Crystal, Space group, Case, Functional, Result
RhBa4O6, I4/mmm, "neutral vacancy on the O sublattice (next to 6 Ba), 33 atoms per supercell", PBEsol, density of states within about 0.4 eV of the Fermi level 0.331 states/eV per atom
AlPdPt2, P4/mbm, "neutral Pd-on-Al antisite, 32 atoms per supercell", HSE06, density of states within about 0.4 eV of the Fermi level 0.520 states/eV per atom
Au5Ag6Ga, C2/m, "neutral Ag-on-Au antisite (next to 6 Ag, 4 Au and 2 Ga), 36-atom cell", HSE06, density of states within about 0.4 eV of the Fermi level 0.240 states/eV per atom
YCu3Al2, Cmcm, "neutral Al-on-Y antisite, 24-atom cell", vdW-DF3-opt1, density of states within about 0.4 eV of the Fermi level 0.437 states/eV per atom
D88 Zr5Si3, -, "Zr-site Cr (8-fold site), 1 of 20 replaced", PBEsol, density of states within about 0.4 eV of the Fermi level 0.566 states/eV per atom
InCu3, C2/m, -, SOGGA, density of states within about 0.4 eV of the Fermi level 0.286 states/eV per atom
CrUC2, Pnma, "C-site B (6-fold site), 1 of 16 replaced", PBEsol+SOC, density of states within about 0.4 eV of the Fermi level 1.071 states/eV per atom
PtRuHfSi2, I-4m2, -, HSE06, density of states within about 0.4 eV of the Fermi level 0.286 states/eV per atom
RhIr2Cr, Ama2, -, r2SCAN, density of states within about 0.4 eV of the Fermi level 0.899 states/eV per atom; spin polarisation near the Fermi level 30.92 %; largest spin moment on one atom 2.353 μB
Ga13N2, R-3m, -, TASK, density of states within about 0.4 eV of the Fermi level 0.157 states/eV per atom
Sn2YMg, I-42m, "neutral vacancy on the Sn sublattice (10-fold site), 32 atoms per supercell", r2SCAN, density of states within about 0.4 eV of the Fermi level 0.333 states/eV per atom
Mo3V4Ti, P4/mmm, "neutral vacancy on the Ti sublattice, 32 atoms per supercell", PBEsol, density of states within about 0.4 eV of the Fermi level 1.209 states/eV per atom